{"compound": "4H-SiC", "space_group": "P63mc, #186", "system": "vacancy on the Si sublattice (V_Si), polytype: 4H, site: Si (k), charge: -3, electron spin: 1/2, symmetry: ~Cs", "method": "PBEsol on HSE06 geometries", "remark": "a mean over unlike nuclei or directions", "net spin on all the C atoms [electrons]": 0.93, "net spin on all the Si atoms [electrons]": 0.07}
{"compound": "alpha-quartz SiO2", "space_group": "P3221", "system": "C on O's site next to P on Si's site, charge 0, spin 1/2, about C1 symmetry", "method": "DD-PBE0 on HSE06 geometries", "net spin on all the C atoms [electrons]": 0.80, "net spin on all the O atoms [electrons]": 0.12, "net spin on all the P atoms [electrons]": 0.06, "net spin on all the Si atoms [electrons]": 0.02}
{"compound": "diamond cubic Si", "space_group": "Fd-3m, #227", "system": "complex of a C interstitial and a Sn substitutional (C_i–Sn_Si), q = -1, S = 1/2, approximate Cs symmetry", "method": "DD-PBE0 on HSE06 geometries", "remark": "probably depends on the cell's size", "net spin on all the C atoms [electrons]": 0.01, "net spin on all the Si atoms [electrons]": 0.97, "net spin on all the Sn atoms [electrons]": 0.03}
{"compound": "diamond (C)", "system": "N substitutional (N_C), 0 charge state, S = 1/2, near-C3v symmetry", "method": "DD-PBE0 on HSE06 geometries", "net spin on all the C atoms [electrons]": 0.82, "net spin on all the N atoms [electrons]": 0.18}
{"compound": "beta-Si3N4", "space_group": "P63/m, #176", "system": "complex of a vacancy on the N sublattice and a C-on-Si substitution (V_N–C_Si), -2 charge state, spin-1/2, at the N site with 3 Si neighbors at an average distance of 1.74 Å, near-C1 symmetry", "method": "r2SCAN on HSE06 geometries", "net spin on all the C atoms [electrons]": 0.70, "net spin on all the N atoms [electrons]": 0.18, "net spin on all the Si atoms [electrons]": 0.12}
{"compound": "monoclinic HfO2", "system": "complex of a N-on-O substitution and a C-on-O substitution (N_O–C_O), +2 charge state, spin-1/2, at O sites with 3 and 3 Hf neighbors at average distances of 2.08 and 2.08 Å respectively, near-C1 symmetry", "method": "PBEsol on HSE06 geometries", "net spin on all the C atoms [electrons]": 0.38, "net spin on all the Hf atoms [electrons]": 0.25, "net spin on all the N atoms [electrons]": 0.20, "net spin on all the O atoms [electrons]": 0.17}
{"compound": "monoclinic ZrO2", "space_group": "P21/c, #14", "system": "C-on-O substitution (C_O), +1 charge state, spin-1/2, at the O site with 3 Zr neighbors at an average distance of 2.09 Å, near-C1 symmetry", "method": "HSE06", "remark": "this charge is never the stable one", "net spin on all the C atoms [electrons]": 0.62, "net spin on all the O atoms [electrons]": 0.25, "net spin on all the Zr atoms [electrons]": 0.12}